Q: What does r2SCAN ΔSCF on r2SCAN+rVV10 geometries give for a C atom (in C4H12NOSi; bonded to 3 H and C; one of 2 alike) of the adsorbed product of the step O-SiH2(NEt2)* + N2O → O-SiH(NEt2)(OH)* + N2 (earlier: SiH2(NEt2)2 binds at O-H and loses NEt2 as HNEt2) on α-cristobalite SiO₂ (101) with silanol number α_OH = 4.9 nm⁻² (single silanols) (adsorbed at an areal density of 0.61/nm²) (remark: not checked against measurements; the product may have lower forms)?
A: The core-level C 1s binding-energy shift (relative to C bonded to 3 H and C in gaseous SiH2(NEt2)2) is 0.05 eV, the initial-state part of the C 1s shift (relative to C bonded to 3 H and C in gaseous SiH2(NEt2)2) is 0.48 eV and the final-state (screening) part of the C 1s shift (relative to C bonded to 3 H and C in gaseous SiH2(NEt2)2) is -0.43 eV.